Relaxed structures from a DFT study of Si on C's site near the interface of SiO2 on 4H-SiC(1-100)

They can include metastable forms and reference structures, such as a clean host or a free molecule. Learned potentials proposed many of the starting structures, and made any amorphous part.

A periodic cell (C79H4O69Si113, charge +3, net moment 1 μB), relaxed in r2SCAN:
265
Lattice="12.3112 0 0 0 10.0772 0 -0.1149 0.7693 25.09" pbc="T T T"
Si 7.6 5.076 0.132
Si 4.519 5.254 0.171
C 7.702 6.952 0.152
C 4.601 7.172 0.165
H 3.037 10.017 0.191
Si 10.772 5.033 0.308
Si 1.487 5.265 0.31
C 10.794 6.899 0.324
C 1.491 7.163 0.258
Si 9.197 9.579 0.305
C 6.066 4.544 1.048
Si 6.077 2.684 1.146
Si 3.026 2.76 1.109
C 9.15 4.54 1.139
Si 9.215 7.472 1.127
Si 3.054 7.732 1.142
Si 6.158 7.701 1.079
Si 0 2.636 1.16
Si 9.179 2.712 1.212
C 0.002 4.498 1.18
C 3.035 4.652 1.192
Si 12.274 7.691 1.2
C 3.041 9.603 1.209
C 6.201 9.6 1.243
C 12.18 9.586 1.248
C 1.526 2.053 2.03
C 4.55 2.071 2.007
Si 1.506 0.172 2.084
Si 4.572 0.182 2.078
C 7.631 2.111 2.078
C 10.739 2.104 2.078
Si 7.609 0.278 2.205
Si 10.781 0.273 2.215
Si 6.108 5.192 2.885
Si 9.179 5.19 2.929
C 3.052 7.12 2.93
C 6.145 7.088 2.87
C 9.204 7.1 2.94
Si 3.044 5.23 2.955
Si 12.283 5.175 2.958
C 12.28 7.074 2.956
Si 1.513 2.693 3.824
Si 4.566 2.698 3.81
C 1.509 4.578 3.848
C 4.584 4.582 3.811
C 7.644 4.591 3.814
C 10.723 4.588 3.828
Si 1.512 7.722 3.841
Si 4.596 7.727 3.804
Si 7.66 7.714 3.814
Si 10.745 7.71 3.84
C 1.494 9.614 3.843
C 4.591 9.621 3.834
Si 7.654 2.719 3.862
Si 10.734 2.716 3.865
C 7.691 9.612 3.871
C 10.71 9.609 3.88
Si 3.043 0.17 4.729
Si 6.111 0.183 4.739
C 3.041 2.064 4.705
C 6.113 2.072 4.698
C 9.198 2.077 4.733
C 12.275 2.072 4.714
Si 9.201 0.186 4.786
Si 12.288 0.18 4.754
Si 1.502 5.213 5.628
Si 4.584 5.215 5.596
Si 7.655 5.224 5.604
Si 10.732 5.222 5.615
C 1.507 7.107 5.618
C 4.594 7.111 5.584
C 7.667 7.116 5.591
C 10.738 7.112 5.612
Si 3.037 2.698 6.484
Si 6.119 2.701 6.477
Si 9.205 2.706 6.516
Si 12.273 2.701 6.5
C 3.048 4.586 6.502
C 6.117 4.586 6.474
C 9.199 4.592 6.495
C 12.261 4.588 6.507
Si 3.054 7.73 6.499
Si 6.129 7.736 6.484
Si 9.202 7.737 6.504
Si 12.276 7.731 6.514
C 3.042 9.62 6.497
C 6.131 9.624 6.494
C 9.208 9.626 6.529
C 12.274 9.62 6.511
C 4.583 2.072 7.337
C 1.492 2.072 7.367
C 7.659 2.076 7.367
C 10.746 2.08 7.407
Si 1.505 10.255 7.394
Si 4.583 10.255 7.373
Si 7.665 10.261 7.393
Si 10.749 10.258 7.417
Si 6.112 5.223 8.246
Si 3.047 5.218 8.293
Si 9.201 5.227 8.278
Si 12.26 5.221 8.295
C 3.057 7.111 8.281
C 6.14 7.114 8.251
C 9.204 7.117 8.277
C 12.267 7.111 8.296
Si 1.485 2.693 9.142
Si 4.582 2.705 9.092
Si 7.655 2.708 9.134
C 7.649 4.592 9.111
C 4.594 9.615 9.136
Si 10.761 2.706 9.194
C 1.482 4.582 9.16
C 4.601 4.593 9.178
C 10.718 4.595 9.226
Si 1.51 7.737 9.167
Si 4.617 7.731 9.155
Si 7.668 7.747 9.161
Si 10.725 7.738 9.194
C 1.5 9.624 9.166
C 7.674 9.634 9.158
C 10.756 9.628 9.188
C 3.047 2.045 9.929
C 6.104 2.073 9.968
C 9.194 2.078 10.031
Si 3.057 10.225 10.028
Si 6.123 10.266 10.01
C -0.018 2.09 10.122
Si -0.021 10.261 10.097
Si 9.218 10.26 10.053
Si 7.619 5.242 10.847
Si 1.48 5.232 10.93
C 1.514 7.121 10.941
C 4.661 7.122 10.942
C 7.672 7.134 10.946
Si 4.623 5.231 10.992
Si 10.736 5.241 11.028
C 10.701 7.133 11.005
Si 3.028 2.703 11.629
Si 6.036 2.69 11.708
Si 9.249 2.655 11.785
C 3.024 4.59 11.758
C 9.075 4.562 11.825
Si 3.103 7.701 11.793
Si -0.029 7.754 11.826
C 3.073 9.571 11.809
C 6.14 9.694 11.781
C 9.222 9.686 11.835
Si -0.008 2.746 11.942
C -0.052 4.638 11.942
C 6.188 4.559 11.869
Si 6.169 7.807 11.854
Si 9.17 7.806 11.886
C -0.019 9.617 11.882
C 4.511 2.095 12.606
C 1.61 2.043 12.67
C 7.577 2.138 12.653
C 10.728 2.068 12.735
Si 1.563 10.214 12.708
Si 4.585 10.281 12.679
Si 7.671 10.312 12.683
Si 10.768 10.261 12.793
O 8.699 4.908 13.164
O 3.281 6.928 13.241
O 12.236 7.099 13.322
Si 7.101 4.491 13.525
Si 2.984 5.341 13.471
O 6.384 7.5 13.478
O 8.959 7.531 13.51
Si 0.076 5.503 13.635
H 10.653 2.462 13.759
O 7.409 2.857 13.855
O 2.119 2.515 13.967
H 4.627 9.825 14.082
Si 3.759 2.78 14.15
O 1.558 5.24 14.207
O 1.696 9.712 14.232
O 7.63 9.724 14.195
O 4.009 4.406 14.323
O 10.788 9.744 14.33
Si 7.661 8.093 14.359
O 11.361 5.07 14.79
O 6.609 5.115 14.873
O 4.24 2.093 15.5
O 2.783 7.75 15.731
Si 1.738 8.996 15.683
O 7.672 7.843 15.947
Si 11.196 9.417 15.874
O 0.218 8.49 15.967
Si 11.331 4.74 16.38
Si 6.085 5.188 16.41
O 10.98 3.169 16.536
O 5.054 6.431 16.451
O 11.62 0.703 16.594
O 9.955 8.783 16.656
Si 3.967 7.549 16.832
O 2.253 10.105 16.759
Si 4.207 2.863 16.933
O 5.509 3.798 16.997
O 2.981 3.916 17.035
O 0.463 5.003 17.105
O 10.131 5.571 17.051
O 4.602 9.049 17.101
O 7.423 5.354 17.233
Si 8.506 8.409 17.263
Si 11.753 2.049 17.409
O 0.969 2.5 17.664
Si 3.563 10.172 17.729
Si 1.562 4.003 17.786
O 4.138 1.6 17.947
Si 8.803 5.611 17.973
O 7.75 9.682 17.978
O 3.215 7.121 18.21
O 8.673 7.202 18.365
O 11.127 1.937 18.885
O 8.89 4.406 19.065
O 3.162 9.613 19.201
O 1.863 4.409 19.323
Si 3.319 8.032 19.545
Si 8.017 10.225 19.51
O 9.579 9.771 19.647
O 7.945 1.811 19.785
O 4.82 7.789 20.098
Si 8.61 3.295 20.221
O 11.694 8.194 20.421
Si 11.356 2.165 20.46
O 2.096 7.624 20.5
O 7.005 9.352 20.505
Si 1.254 4.354 20.813
Si 10.655 9.403 20.782
O 0.309 3.045 20.924
O 10.039 2.978 20.922
O 0.4 5.728 21.046
Si 6.092 8.08 21.035
Si 0.621 7.337 21.079
O 11.454 0.696 21.163
O 6.932 6.695 21.226
O 7.815 4.186 21.37
O 2.465 4.158 21.916
O 9.649 9.025 22.001
Si 7.792 5.64 22.105
O 9.235 6.41 22.336
O 5.428 8.295 22.501
O 0.656 7.839 22.612
Si 9.354 7.867 23.043
O 2.917 9.084 23.203
Si 8.925 2.131 23.371
Si 2.746 4.49 23.464
Si 4.474 8.906 23.616
O 7.317 5.375 23.662
Si 1.383 8.78 23.666
O 0.61 10.246 23.707
O 4.093 5.403 23.756
O 5.105 10.437 23.757
O 1.454 5.387 23.909
O 7.959 8.201 23.892
H 10.69 5.336 24.003
O 10.634 8.079 24.035
O 7.843 0.838 24.333
O 10.267 0.828 24.3
O 2.861 3.241 24.556
Si 11.928 0.997 24.656
Si 6.183 1.068 24.691
O 9.067 3.052 24.726
O 12.153 2.613 24.772
O 6.017 2.679 24.762

A periodic cell (C79H4O69Si113, charge +3, net moment 1 μB), relaxed in r2SCAN:
265
Lattice="12.3112 0 0 0 10.0772 0 -0.1149 0.7693 25.09" pbc="T T T"
Si 7.591 5.106 0.143
C 4.598 7.189 0.144
Si 4.516 5.272 0.159
C 7.699 6.979 0.152
C 1.495 7.184 0.237
H 3.038 10.037 0.178
Si 10.776 5.069 0.302
Si 1.489 5.289 0.3
C 10.791 6.933 0.318
Si 9.197 9.637 0.577
C 6.058 4.567 1.044
Si 6.073 2.707 1.134
Si 3.026 2.782 1.111
C 9.152 4.568 1.132
Si 9.211 7.482 1.137
Si 6.148 7.729 1.066
Si 3.056 7.755 1.129
Si 0.006 2.667 1.158
Si 9.186 2.742 1.202
C 0.005 4.527 1.17
C 3.034 4.674 1.181
Si 12.284 7.719 1.184
C 3.044 9.623 1.196
C 6.142 9.629 1.202
C 12.251 9.616 1.225
C 1.53 2.076 2.024
C 4.548 2.092 1.998
C 7.628 2.128 2.045
Si 1.525 0.191 2.069
Si 4.562 0.201 2.055
C 10.748 2.124 2.054
Si 7.571 0.272 2.154
Si 10.817 0.269 2.163
Si 3.042 5.25 2.946
Si 6.103 5.212 2.878
Si 9.179 5.205 2.93
Si 12.283 5.197 2.95
C 3.051 7.138 2.916
C 6.14 7.11 2.857
C 9.202 7.107 2.944
C 12.281 7.096 2.94
Si 1.512 2.711 3.818
Si 4.566 2.714 3.801
Si 7.652 2.73 3.838
Si 10.737 2.728 3.846
C 1.508 4.596 3.839
C 4.581 4.6 3.805
C 7.64 4.604 3.803
C 10.726 4.601 3.819
Si 1.513 7.742 3.83
Si 4.593 7.747 3.794
Si 7.655 7.734 3.804
Si 10.746 7.731 3.829
C 1.499 9.633 3.832
C 4.589 9.639 3.818
C 7.678 9.63 3.847
C 10.722 9.627 3.857
Si 3.043 0.186 4.72
Si 6.111 0.196 4.724
Si 12.287 0.192 4.74
C 3.041 2.081 4.699
C 6.113 2.085 4.683
C 9.196 2.091 4.712
C 12.275 2.086 4.703
Si 9.2 0.198 4.751
Si 1.5 5.228 5.621
Si 4.581 5.23 5.589
Si 7.651 5.237 5.594
Si 10.731 5.235 5.605
C 1.505 7.122 5.608
C 4.591 7.126 5.575
C 7.662 7.129 5.581
C 10.738 7.126 5.601
Si 3.035 2.71 6.477
Si 6.118 2.712 6.465
Si 9.202 2.716 6.499
Si 12.27 2.713 6.489
C 3.045 4.599 6.497
C 6.114 4.598 6.467
C 9.196 4.603 6.485
C 12.259 4.6 6.499
Si 3.051 7.744 6.491
Si 6.126 7.749 6.475
Si 12.274 7.744 6.505
Si 9.2 7.75 6.49
C 3.041 9.633 6.49
C 6.128 9.637 6.484
C 9.206 9.639 6.507
C 12.273 9.633 6.502
C 4.583 2.083 7.329
C 1.489 2.083 7.359
C 7.658 2.087 7.356
C 10.742 2.091 7.396
Si 1.501 10.266 7.387
Si 4.582 10.266 7.365
Si 7.665 10.271 7.38
Si 10.744 10.268 7.404
Si 6.109 5.233 8.239
C 6.136 7.124 8.244
Si 3.043 5.228 8.287
Si 9.197 5.236 8.268
Si 12.256 5.23 8.287
C 3.053 7.122 8.274
C 9.201 7.127 8.265
C 12.264 7.121 8.289
Si 1.481 2.701 9.134
Si 4.58 2.713 9.085
Si 7.652 2.716 9.126
C 7.645 4.601 9.106
Si 4.613 7.74 9.147
C 4.592 9.623 9.13
Si 10.755 2.713 9.185
C 1.478 4.59 9.155
C 4.598 4.601 9.174
C 10.713 4.603 9.219
Si 1.504 7.746 9.162
Si 10.721 7.746 9.185
Si 7.666 7.755 9.152
C 1.495 9.632 9.162
C 7.674 9.643 9.151
C 10.75 9.637 9.181
C 3.044 2.052 9.922
C 6.102 2.08 9.965
C 9.189 2.084 10.026
Si 3.053 10.232 10.021
Si 6.122 10.273 10.005
C -0.024 2.096 10.115
Si -0.028 10.268 10.094
Si 9.215 10.267 10.053
Si 7.615 5.249 10.844
Si 1.474 5.238 10.926
C 1.507 7.127 10.939
C 4.655 7.126 10.934
C 7.669 7.141 10.938
Si 4.619 5.236 10.988
Si 10.729 5.247 11.021
C 10.696 7.139 10.998
Si 3.022 2.707 11.622
Si 6.032 2.694 11.706
Si 9.241 2.662 11.779
C 3.018 4.593 11.756
C 9.069 4.566 11.822
Si 3.098 7.704 11.788
Si -0.038 7.758 11.824
Si 6.163 7.808 11.842
C 3.069 9.575 11.803
C 6.137 9.696 11.778
C 9.221 9.691 11.844
Si -0.015 2.751 11.932
C 6.184 4.564 11.873
C 12.252 4.643 11.939
Si 9.167 7.811 11.882
C -0.028 9.621 11.887
C 4.504 2.098 12.603
C 1.602 2.046 12.662
C 7.57 2.134 12.657
C 10.722 2.078 12.729
Si 1.56 10.217 12.702
Si 4.58 10.284 12.673
Si 7.666 10.308 12.692
Si 10.766 10.274 12.809
O 8.695 4.909 13.165
O 3.276 6.929 13.236
O 12.218 7.1 13.322
Si 7.1 4.491 13.531
Si 2.975 5.342 13.469
O 6.376 7.481 13.465
O 8.957 7.53 13.508
Si 0.065 5.504 13.634
H 10.649 2.478 13.751
O 7.401 2.856 13.856
O 2.106 2.522 13.958
Si 3.746 2.778 14.146
H 4.623 9.825 14.075
O 1.547 5.247 14.206
O 1.702 9.711 14.226
O 7.618 9.704 14.201
O 3.996 4.405 14.331
Si 7.647 8.07 14.353
O 10.805 9.816 14.374
O 11.35 5.067 14.796
O 6.63 5.097 14.9
O 4.209 2.07 15.493
O 2.777 7.732 15.722
Si 1.739 8.986 15.671
O 7.631 7.782 15.939
Si 11.171 9.39 15.906
O 0.215 8.498 15.961
Si 11.308 4.669 16.367
Si 6.077 5.151 16.428
O 10.987 3.082 16.459
O 5.051 6.4 16.467
O 9.931 8.653 16.601
O 11.492 0.597 16.814
Si 3.954 7.515 16.828
O 2.253 10.088 16.755
Si 4.175 2.819 16.934
O 5.461 3.77 16.992
O 2.922 3.834 17.065
O 0.425 4.921 17.124
O 10.096 5.446 17.081
O 4.594 9.01 17.107
Si 8.489 8.328 17.247
O 7.394 5.256 17.308
Si 11.669 2.021 17.47
O 0.899 2.419 17.743
Si 3.556 10.135 17.731
Si 1.51 3.922 17.823
O 4.143 1.556 17.948
Si 8.786 5.527 18.021
O 7.751 9.616 17.963
O 3.186 7.085 18.196
O 8.663 7.132 18.364
O 10.985 2.12 18.937
O 8.902 4.353 19.166
O 3.147 9.574 19.2
O 1.801 4.345 19.357
Si 3.301 7.99 19.534
Si 8.001 10.167 19.494
O 9.577 9.753 19.621
O 7.901 1.755 19.806
O 4.806 7.738 20.074
Si 8.56 3.225 20.294
O 11.669 8.143 20.404
Si 11.295 2.148 20.516
O 2.082 7.582 20.493
O 7.001 9.287 20.487
Si 10.651 9.364 20.753
Si 1.208 4.332 20.852
O 0.206 3.064 21.006
Si 6.072 8.024 21.019
O 9.913 2.784 21.134
O 0.373 5.714 21.077
Si 0.608 7.318 21.083
O 11.494 10.72 21.093
O 6.903 6.632 21.209
O 7.791 4.125 21.454
O 2.436 4.129 21.928
O 9.638 9.042 21.985
Si 7.773 5.621 22.13
O 9.203 6.428 22.337
O 5.406 8.258 22.478
O 0.648 7.865 22.597
Si 9.329 7.891 23.045
O 2.921 9.111 23.181
Si 2.739 4.494 23.468
Si 9.066 1.954 23.595
Si 1.389 8.801 23.648
Si 4.479 8.914 23.592
O 4.089 5.407 23.745
O 7.294 5.393 23.68
O 0.606 10.271 23.664
O 5.147 10.438 23.685
O 1.453 5.404 23.9
O 7.938 8.232 23.885
H 10.695 5.379 23.994
O 10.611 8.12 24.028
O 7.877 0.908 24.287
O 10.258 0.894 24.277
O 2.855 3.249 24.558
Si 11.979 1.033 24.652
Si 6.17 1.101 24.657
O 6.003 2.709 24.739
O 9.098 3.153 24.659
O 12.166 2.649 24.755

A periodic cell (C79H4O69Si113, charge +4), relaxed in r2SCAN:
265
Lattice="12.3112 0 0 0 10.0772 0 -0.1149 0.7693 25.09" pbc="T T T"
Si 7.588 5.081 0.129
C 7.698 6.963 0.148
Si 4.507 5.258 0.164
C 4.591 7.175 0.159
H 3.028 10.021 0.185
Si 10.757 5.038 0.307
Si 1.48 5.268 0.301
C 10.786 6.917 0.314
C 1.483 7.166 0.251
Si 9.184 9.581 0.271
C 6.057 4.549 1.045
Si 12.3 2.639 1.149
Si 6.066 2.688 1.139
Si 3.016 2.765 1.103
C 9.139 4.546 1.137
Si 9.202 7.469 1.132
Si 3.045 7.736 1.135
Si 6.142 7.705 1.073
Si 9.169 2.716 1.208
C 12.301 4.506 1.174
C 3.025 4.656 1.188
Si 12.273 7.698 1.195
C 3.032 9.607 1.204
C 6.187 9.603 1.238
C 12.175 9.591 1.244
C 1.516 2.059 2.025
C 4.54 2.075 2.004
Si 1.499 0.177 2.078
Si 4.56 0.186 2.073
C 7.622 2.11 2.072
C 10.727 2.104 2.071
Si 7.59 0.278 2.201
Si 10.785 0.273 2.213
Si 3.035 5.234 2.949
Si 6.097 5.195 2.88
Si 9.169 5.191 2.928
C 3.043 7.124 2.925
C 6.137 7.091 2.865
C 9.198 7.104 2.939
Si 12.275 5.179 2.953
C 12.273 7.078 2.951
Si 1.504 2.698 3.818
Si 4.557 2.702 3.804
C 1.5 4.582 3.844
C 4.575 4.586 3.809
C 7.634 4.593 3.811
C 10.715 4.59 3.824
Si 1.505 7.726 3.836
Si 4.586 7.731 3.799
Si 7.648 7.717 3.811
Si 10.74 7.713 3.837
C 1.487 9.619 3.84
C 4.582 9.624 3.831
Si 7.645 2.72 3.859
Si 10.724 2.717 3.861
C 7.682 9.614 3.867
C 10.702 9.611 3.878
Si 3.035 0.174 4.726
Si 6.1 0.187 4.735
C 3.032 2.068 4.702
C 6.103 2.075 4.695
C 9.189 2.079 4.729
C 12.267 2.075 4.71
Si 9.192 0.189 4.782
Si 12.282 0.183 4.75
Si 1.494 5.218 5.622
Si 4.575 5.219 5.591
Si 7.645 5.227 5.6
Si 10.724 5.225 5.609
C 1.499 7.111 5.615
C 4.586 7.114 5.581
C 7.658 7.118 5.588
C 10.73 7.115 5.609
Si 3.029 2.702 6.478
Si 6.111 2.705 6.474
Si 9.196 2.709 6.51
Si 12.265 2.704 6.494
C 3.039 4.589 6.5
C 6.109 4.59 6.474
C 9.191 4.595 6.492
C 12.253 4.59 6.503
Si 3.046 7.734 6.495
Si 6.12 7.74 6.481
Si 9.194 7.741 6.499
Si 12.268 7.734 6.51
C 3.035 9.623 6.495
C 6.123 9.628 6.492
C 9.2 9.629 6.527
C 12.265 9.622 6.509
C 4.575 2.076 7.336
C 1.484 2.074 7.364
C 7.652 2.08 7.364
C 10.738 2.082 7.404
Si 1.497 10.258 7.391
Si 4.575 10.259 7.372
Si 7.658 10.265 7.391
Si 10.74 10.26 7.415
Si 6.106 5.229 8.244
C 6.134 7.119 8.25
Si 3.04 5.223 8.288
Si 9.193 5.232 8.271
Si 12.254 5.226 8.287
C 3.051 7.115 8.279
C 9.196 7.12 8.273
C 12.259 7.113 8.293
Si 1.477 2.697 9.134
Si 4.574 2.711 9.089
Si 7.649 2.713 9.129
C 7.643 4.596 9.113
C 4.588 9.619 9.136
Si 10.754 2.709 9.185
C 1.474 4.583 9.158
C 4.594 4.597 9.178
C 10.709 4.596 9.223
Si 1.501 7.74 9.165
Si 4.609 7.735 9.155
Si 10.717 7.741 9.191
Si 7.661 7.752 9.16
C 1.492 9.626 9.165
C 7.667 9.639 9.158
C 10.747 9.63 9.187
C 3.038 2.048 9.931
C 6.099 2.076 9.968
C 9.186 2.078 10.032
Si 3.048 10.229 10.029
Si 6.118 10.271 10.014
C -0.026 2.089 10.122
Si -0.03 10.26 10.099
Si 9.212 10.262 10.057
Si 7.619 5.253 10.848
Si 1.472 5.237 10.926
C 1.505 7.123 10.939
C 4.655 7.128 10.942
C 7.665 7.139 10.944
Si 4.617 5.238 10.991
Si 10.73 5.247 11.018
C 10.693 7.132 11
Si 3.021 2.715 11.626
Si 6.028 2.7 11.701
Si 9.252 2.667 11.776
C 3.017 4.595 11.758
C 9.066 4.554 11.83
Si 3.093 7.704 11.794
Si -0.039 7.752 11.827
C 3.066 9.576 11.808
C 6.132 9.699 11.785
C 9.215 9.685 11.839
Si -0.018 2.75 11.931
C 6.188 4.562 11.872
C 12.248 4.635 11.942
Si 6.164 7.809 11.857
Si 9.163 7.805 11.89
C -0.028 9.615 11.882
C 4.503 2.1 12.605
C 1.61 2.038 12.686
C 7.564 2.128 12.677
C 10.718 2.058 12.743
Si 1.55 10.205 12.721
Si 4.578 10.286 12.685
Si 7.668 10.309 12.703
Si 10.762 10.255 12.808
O 8.699 4.902 13.171
O 3.271 6.934 13.241
O 12.227 7.096 13.32
Si 7.103 4.497 13.533
Si 2.975 5.348 13.476
O 6.379 7.491 13.476
O 8.954 7.526 13.51
Si 0.063 5.502 13.641
H 10.648 2.461 13.765
O 7.395 2.852 13.855
O 2.112 2.505 13.967
H 4.617 9.832 14.089
Si 3.756 2.786 14.158
O 1.547 5.234 14.203
O 1.693 9.695 14.235
O 7.624 9.71 14.206
O 4 4.41 14.322
O 10.788 9.741 14.341
Si 7.655 8.077 14.368
O 11.346 5.066 14.788
O 6.599 5.107 14.879
O 4.242 2.091 15.496
O 2.779 7.735 15.735
Si 1.734 8.98 15.692
Si 11.189 9.401 15.889
O 7.66 7.821 15.952
O 0.212 8.477 15.968
Si 11.323 4.725 16.38
Si 6.082 5.179 16.423
O 10.978 3.151 16.514
O 5.052 6.422 16.459
O 11.601 0.68 16.626
O 9.943 8.754 16.649
Si 3.963 7.538 16.84
O 2.249 10.096 16.757
Si 4.201 2.852 16.939
O 5.501 3.789 17.002
O 2.969 3.897 17.027
O 0.458 4.987 17.096
O 10.128 5.554 17.058
O 4.596 9.038 17.103
O 7.426 5.331 17.237
Si 8.496 8.392 17.268
Si 11.737 2.042 17.415
O 0.956 2.484 17.669
Si 3.556 10.161 17.733
Si 1.553 3.987 17.785
O 4.134 1.587 17.946
Si 8.802 5.597 17.981
O 7.744 9.669 17.976
O 3.21 7.109 18.216
O 8.665 7.187 18.371
O 11.098 1.967 18.888
O 8.893 4.398 19.079
O 3.152 9.604 19.203
O 1.854 4.399 19.319
Si 3.313 8.024 19.55
Si 8.012 10.217 19.506
O 9.576 9.766 19.638
O 7.939 1.803 19.787
O 4.814 7.787 20.103
Si 8.603 3.282 20.226
O 11.69 8.185 20.408
Si 11.347 2.163 20.464
O 2.093 7.614 20.507
O 7.005 9.346 20.505
Si 1.246 4.349 20.809
Si 10.657 9.396 20.768
O 0.297 3.043 20.929
O 10.022 2.956 20.953
O 0.391 5.722 21.043
Si 6.088 8.078 21.033
O 11.457 0.687 21.148
Si 0.614 7.329 21.073
O 6.927 6.69 21.223
O 7.808 4.176 21.379
O 2.459 4.155 21.91
O 9.654 9.021 21.994
Si 7.783 5.636 22.1
O 9.229 6.403 22.334
O 5.435 8.295 22.506
O 0.64 7.838 22.606
Si 9.356 7.861 23.03
O 2.909 9.077 23.192
Si 8.883 2.168 23.353
Si 2.738 4.489 23.456
Si 4.465 8.906 23.606
O 7.309 5.381 23.662
Si 1.375 8.779 23.653
O 0.607 10.248 23.703
O 4.085 5.403 23.753
O 5.085 10.44 23.753
O 1.446 5.385 23.905
O 7.971 8.214 23.894
H 10.673 5.351 23.999
O 10.641 8.064 24.026
O 7.825 0.838 24.321
O 10.263 0.813 24.289
Si 11.922 0.998 24.647
O 2.853 3.242 24.553
Si 6.164 1.071 24.684
O 9.059 3.058 24.719
O 12.138 2.614 24.765
O 6.009 2.683 24.756
